Computed values

With r2SCAN+rVV10, we obtain for Li substituting for Zn in La2Rh4ZnGa3 (P-4m2) (1 in 4) a DOS within ~0.4 eV of E_F of 0.447 states/eV per atom.